Simulation summary

Calculations on the intermediate in the aqueous cleavage of the Ga-N bond of Ga(NH2)2(NH3)-NHGa(NH2)2(NH3) (a cluster model of GaN) by H3PO4 (3 further explicit waters, etchant at 1 mol/L, a path on which the metal first binds the new group; at this point: with the bond whole and a new group other than water on the metal) with B3LYP-D4/C-PCM yield a Ga-N distance (bond to the leaving group) of 2.088 Å.